First-principles data

Crystal; Space group; Functional; Result
Fe₃Ir₄Al₈; Pm3̄m; r2SCAN meta-GGA; "volume scaling exponent of the magnetic moment 13.7; bulk modulus B 172 GPa"
CdNpTiO6; P-31c; r2SCAN+U; "magnitude of the Np spin magnetic moment with spin-orbit coupling 0.96 Bohr magnetons; net spin moment μS from a spin-orbit calculation 0.93 μB per formula unit"
NiPdCuZn; F4̄3m; r2SCAN meta-GGA; bulk modulus B0 175 GPa
Hf₆GeSb₂; P6̄2m; r2SCAN meta-GGA; bulk modulus B0 132 GPa